[HISS] Ni3CuIn2 (space group P3m1, trigonal), same cell size and shape as Au3CuIn2: calculated band gap = 0.00 eV
[DFT (LDA)] HfSe2I2 (space group P-1, triclinic): calculated band gap = 1.15 eV
[DFT (r2SCAN)] Ca2PdAu3In2 (space group P3m1, trigonal), P = 2 GPa: calculated band gap = 0.00 eV
[PBE0-1/3] Cd5ZnSSe5 (space group P3m1, trigonal), -3% biaxial strain in (0001), no Poisson relaxation: calculated band gap = 2.84 eV
[evGW0@PBEsol] SrCaSnO4 (space group Cmcm): calculated band gap = 4.90 eV
[DFT (PBEsol)] Al2Ti2O7 (space group C2/c, monoclinic), P = 3 GPa: calculated band gap = 3.43 eV
[B1WC] La4ScGa3O12 (space group P-1, triclinic), same cell size and shape as La4AlGa3O12: calculated band gap = 6.04 eV
[r²SCAN+D3(BJ)] Cu4HfZrSe6 (space group Pm, monoclinic), -1.6% [010] uniaxial strain: calculated band gap = 0.39 eV
[PBEsol+DMFT] TiCo4Ga3 (space group I4/mmm, tetragonal), P = 9 GPa: calculated band gap = 0.00 eV
[hybrid DFT (HSE06)] ScMnF5 (space group C2/c, monoclinic): calculated band gap = 5.55 eV
[hybrid DFT (HSE06)] Sr2BiTaO6 (space group Fm-3m, cubic), same cell size and shape as Ba2BiTaO6: calculated band gap = 3.43 eV
[PBEsol+DMFT] Ru2O3 (space group Cmcm, orthorhombic): calculated band gap = 0.00 eV
[HSE12s] Ga5Sb3N7As (space group P3m1): calculated band gap = 0.00 eV
[hybrid DFT (HSE06)] Sc6Cu2ZnAg3 (space group I4mm, tetragonal): calculated band gap = 0.00 eV
[OFR2] TiSn2Pt2Se10 (space group C2/m, monoclinic), P = 1.5 GPa: calculated band gap = 0.00 eV
[SCAN+rVV10] Pb2Hg2SSe3 (space group Cm, monoclinic) (remark: doubtful: it relaxed to a cell whose proportions differ from the given one's by over 8%): calculated band gap = 0.67 eV
[hybrid DFT (HSE06)] Ca2LaNaSe4 (space group Cmmm, orthorhombic), same cell size and shape as Ca2LaAgSe4: calculated band gap = 2.75 eV
[hybrid DFT (HSE06)] AgCdGaTe2Se (space group Cc, monoclinic): calculated band gap = 0.99 eV
[hybrid DFT (HSE06)] PdAg2Cu3Sn6 (space group P3m1, trigonal), +2% [0001] uniaxial strain: calculated band gap = 0.00 eV
[hybrid DFT (HSE06)] CuCdHgGaS4 (space group I-4, tetragonal): calculated band gap = 1.51 eV
[hybrid DFT (HSE06)] Ge5Se3Te2 (space group C2/m, monoclinic), P = 1.5 GPa: calculated band gap = 0.38 eV
[TM] wurtzite AlN (space group P63mc), +3% shear strain between [1-100] and [11-20]: calculated band gap = 4.28 eV [experimental value: unstrained AlN (wurtzite, P63mc): band gap 6.2 eV (298 K)]
[DFT (LDA)] CoPt3 (space group C2/m, monoclinic), parallel spin alignment: calculated band gap = 0.00 eV
[hybrid DFT (HSE06)] AcLaTl2Te3Se (space group C2/m, monoclinic), -0.5% equibiaxial strain in (001): calculated band gap = 1.80 eV